Simulation summary

r²SCAN+SOC predicts that the (101) surface of Ca4SnP (P4/mmm) (8.2 Å film) has a work function φ of 1.91 eV.
SOGGA predicts that CuLaZr (100) (Cmcm, #63) (slab thickness = 10.1 Å) has a work function φ of 3.27 eV.
PBEsol gives tetragonal yttrium dicarbide (001) (slab thickness = 15.4 Å) a work function φ of 4.49 eV.
r2SCAN predicts that HfNi2Te3 (001) (C2/m, #12) (slab thickness = 14.2 Å) has a work function φ of 4.69 eV.
WC predicts that CaLa2Mg (110) (P4/mmm, #123) (slab thickness = 14.1 Å) has a work function φ of 2.13 eV.
r2SCAN predicts that the (101) surface of RhIn2 (I4/mcm) (10.7 Å film) has a work function φ of 4.43 eV.
HISS gives Bi2SSc2Sr2 (100) (I4/mmm, #139) (slab thickness = 7.3 Å) a work function φ of 3.02 eV.
LDA gives MoW (100) (P4/nmm, #129) (slab thickness = 8.9 Å) a work function φ of 5.20 eV.
HSE06 gives a (100) surface slab of Ni5Pd7 (thickness: approx. 11 Å) a work function φ of 4.67 eV.
HSE06 predicts that Mg6Pd5Sn (001) (Immm, #71) (slab thickness = 13.3 Å) has a work function φ of 4.02 eV.
r²SCAN+SOC gives Bi2LaY (11-20) (R-3m, #166) (slab thickness = 11.3 Å) a work function φ of 3.52 eV.
r2SCAN predicts that Co5Cr (010) (Amm2, #38) (slab thickness = 4.9 Å) (remark: doubtful) has a work function φ of 4.48 eV.
r2SCAN predicts that the (11-20) surface of Mo2CrRuN4 (P3m1) (5.6 Å film) has a work function φ of 4.41 eV.
optB88-vdW gives Ga2HfZr (001) (I-4m2, #119) (slab thickness = 10.1 Å) (remark: doubtful) a work function φ of 3.38 eV.
PBEsol predicts that Ni2YZn4 (100) (I4/mmm, #139) (slab thickness = 9.5 Å) has a work function φ of 4.11 eV.
r²SCAN+SOC predicts that the (100) surface of BaCuGe3 (I4mm) (9.0 Å film) has a work function φ of 3.56 eV.
HSE06 gives a (100) surface slab of Pt5Ti (around 10 angstroms thick, outermost platinum swapped out for copper) a work function φ of 3.75 eV.
HSE06 predicts that the (010) surface of NbPtSi (Pnma) (9.5 Å film) has a work function φ of 4.62 eV.
WC gives MgNbPt2 (110) (P4/mmm, #123) (slab thickness = 10.1 Å) a work function φ of 4.45 eV.
r2SCAN gives NiAs-type aluminium phosphide (11-20) (P63/mmc, #194) (slab thickness = 10.7 Å) a work function φ of 5.72 eV.
PBEsol predicts that La6NiSn2 (111) (Fm-3m, #225) (slab thickness = 11.7 Å) has a work function φ of 2.86 eV.
HSEsol+SOC gives the (110) surface of V2Ir3Al (P4/mmm) (7.9 Å film) a work function φ of 4.98 eV.
r2SCAN predicts that a (001) surface slab of CoGeMo (≈14-Å-thick layer, indices in the ordered crystal's lattice basis) has a work function φ of 4.43 eV.
r²SCAN+rVV10 gives Al2CuNi (110) (Fm-3m, #225) (slab thickness = 8.2 Å) a work function φ of 4.84 eV.